Compound  Space group  Functional  Absorption of a small sphere in water (400 to 700 nm) [μm²/μm³]  Absorption of a small sphere in water (700 to 1350 nm) [μm²/μm³]
Ba₃Ni₂Sn₇  No. 65  DFT-r2SCAN  17  6.3
CaCu₂Ga  No. 166  DFT-r2SCAN  39  3.0